Formula	Space group	System	Method	Remark	Result	measured
ordered AlSe₀.₅S₀.₅	#160	sheet, 4 layers thick	r²SCAN+D4	-	ionization energy 5.85 eV	-
(100)-oriented Mo₃Nb₂ surface	#12	13.0 Å slab	LDA	doubtful: it includes the strain energy of another functional's geometry	surface energy 3.26 J/m2	-
Li2TaSbN4	C2/m	(010) surface, 6.1 Å film	LDA	-	work function 5.46 eV	-
K₄IBr₂Cl	#139	-	r2SCAN	-	mean electronic relative permittivity 2.745; long-wavelength refractive index (mean over directions) 1.657; birefringence (extraordinary less ordinary index) -0.006	-
ordered Mg₀.₅Cd₀.₅Te	#156	neutral Cd vacancy, supercell size: 36 atoms, reference: pure elements	PBEsol	-	formation energy 2.81 eV	-
(110)-oriented silicon(IV) selenide surface	#122	6.3 Å slab	HSE06@PBE	-	calculated band gap 2.76 eV	bulk SiSe2 (phase not stated): band gap = 2.4 eV
(110)-oriented Al₂AgNiRu surface	#107	6.3 Å slab	PBE	doubtful: it includes the strain energy of another functional's geometry	surface energy 1.65 J/m2	-
MoTaTe₄	#187	neutral Ta vacancy, 24 atoms/cell	optB88-vdW	-	density of states within about 0.4 eV of the Fermi level 0.297 states/eV per atom	-
ordered NiGe₀.₅Si₀.₅	#25	-	PBEsol	-	lattice constant a 3.175 Å; lattice constant b 3.218 Å; lattice constant c 4.731 Å; density 7.493 g/cm³; mean distance to the nearest neighbour 2.333 Å; shortest distance between two atoms 2.305 Å	-
AgCuAl2	P4mm	(110) surface, 6.0 Å film	MACE-MPA-0 (machine-learned potential)	-	surface energy 0.92 J/m2	-
(110)-oriented TeSe surface	#123	8.6 Å slab	optB88-vdW	-	surface energy 0.31 J/m2	-
(100)-oriented ZnCd₂S₂Se surface	#44	8.1 Å slab	HSE06	-	calculated smallest direct gap 2.825 eV	-
(100)-oriented rutile hafnium dioxide surface	-	9.7 Å slab	HSE06@PBE	-	ionization energy 8.98 eV	-
(110)-oriented MoTiN surface	#109	5.9 Å slab	SCAN	doubtful: it includes the strain energy of another functional's geometry	surface energy 2.88 J/m2	-
AlNi₂Ti₂Sb	#160	neutral Ni-on-Ti antisite defect (site 2 of 2), supercell size: 24 atoms, reference: pure elements	PBEsol	-	formation energy 2.56 eV	-
ordered W₀.₅Mo₀.₅O₃	#6	sheet, 2 layers thick	PBE0@PBE	-	calculated band gap 3.02 eV	-